Formula & Case & Method & Remark & NQCC C_Q for Ga-71 [MHz] \\
\hline
InGaZnO4 in the amorphous state & Ga atom (bonded to 5 O; 3.88 Å from the defect) at interstitial H (charge -1; as H on metal; nearest metals Ga at 1.6 Å, Zn at 1.8 Å, Ga at 2.9 Å, In at 3.0 Å and Ga at 3.2 Å) & HSE06 on r2SCAN geometries & such values missed their lab check; a learned potential made the glass; usually not the lowest form at this charge; the sign means little, as η is near 1 & 10.3 \\